First-principles data

rev-vdW-DF2 predicts that Ti₅CuNi₂ (Imm2, No. 44) (on the lattice of Ni2CuAl5) has a calculated band gap Eg of 0.00 eV.

PBE0-1/3 predicts that AgBC4PN3 (R3m) (-1.2% uniaxial strain along [11-20]) has a calculated band gap Eg of 6.45 eV.

LDA predicts that cubic perovskite NbSrO₃ (+1.6% biaxial strain in the (111) plane) has a calculated band gap Eg of 0.00 eV.

PBEsol+DMFT gives GaCr₂N (P6₃/mmc, No. 194) a calculated band gap Eg of 0.00 eV.

r²SCAN predicts that GePBr (P63mc) has a calculated band gap Eg of 0.45 eV.

r²SCAN predicts that MgSn₂PbS₄ (P2/m, No. 10) has a calculated band gap Eg of 0.00 eV.

LDA gives Ru₅ZrSi₄ (P4/mmm, No. 123) (+1.12% shear strain between [001] and [100]) a calculated band gap Eg of 0.00 eV.

HSE06@PBE gives Ge2STe (R3m) (+0.75% biaxial strain in the (0001) plane) a calculated band gap Eg of 0.48 eV.